Simulation summary

compound	symmetry	system	method	remark	result
Pb<sub>2</sub>BiNbO<sub>6</sub>	Amm2, #38	(010)-plane biaxial strain: -2%	r²SCAN	-	m<sub>h</sub>* (harmonic average over directions) 0.683 m0; strain energy 3.978 meV/atom; half-trace of the in-plane stress tensor (compression negative) -1.935 GPa
Rb<sub>2</sub>AgI<sub>3</sub>	P-3m1, #164	-	GGA-PBEsol	doubtful	m<sub>h</sub>* (harmonic average over directions) 1.675 m0
Ga<sub>5</sub>AlP<sub>6</sub>	Cm, #8	strained +1.5% in shear between [001] and [010]	GGA-PBE	doubtful: the result may have an error that comes from the set-up or the analysis	m<sub>h</sub>* (harmonic average over directions) 0.242 m0
ScAlO3	R3c	+2% uniaxial strain along [1-100], other dimensions held	GGA-PBEsol	-	m<sub>h</sub>* (harmonic average over directions) 1.032 m0; strain energy 4.487 meV/atom; uniaxial tensile stress (negative in compression) 7.289 GPa
Ga3AlPAs3	Amm2	-	GLLB-SC	-	m<sub>h</sub>* (harmonic average over directions) 0.168 m0
Sn<sub>2</sub>CO<sub>6</sub>	C2, #5	-	GGA-PBEsol	doubtful	m<sub>h</sub>* (harmonic average over directions) 4.359 m0
half-Heusler ThNiSn	-	-	GGA-PBEsol	doubtful: the gap is so narrow that the bands may be inverted	m<sub>h</sub>* (harmonic average over directions) 0.321 m0
BaSrTi<sub>2</sub>O<sub>6</sub>	Cm, #8	strained +4.5% in shear between [100] and [010]	optB86b-vdW	-	m<sub>h</sub>* (harmonic average over directions) 1.244 m0
Au<sub>2</sub>BiS<sub>3</sub>	P2<sub>1</sub>/c, #14	-	GGA-PBEsol	-	m<sub>h</sub>* (harmonic average over directions) 0.753 m0
Sc<sub>3</sub>Ga<sub>2</sub>N<sub>5</sub>	C2/m, #12	-	r²SCAN	-	m<sub>h</sub>* (harmonic average over directions) 0.478 m0
MoO3	-	sheet, +1.5% biaxial strain in its plane	LDA	-	m<sub>h</sub>* (harmonic average over directions) 1.212 m0
Mg<sub>3</sub>Cd<sub>4</sub>HgS<sub>8</sub>	Pm, #6	-	GLLB-SC	-	m<sub>h</sub>* (harmonic average over directions) 0.565 m0